Formula & Case & Theory & Remark & C_Q (e²qQ/h) of ¹⁷O [MHz] \\
\hline
amorphous InGaZnO4 generated with a cooling rate of 3 K/ps & O atom (bonded to 2 In and 1 Zn; 3.63 Å from the defect) at an O vacancy (charge +2; the missing O was bonded to 1 Ga and 2 Zn; nearest metals Ga at 2.0 Å, Zn at 2.1 Å, Zn at 2.7 Å, Ga at 3.1 Å and Ga at 3.1 Å) & LAK on r2SCAN geometries & such values missed their lab check; a learned potential made the glass; the structure isn't a minimum in HSE06; includes a lasting rearrangement of the glass & 4.48 \\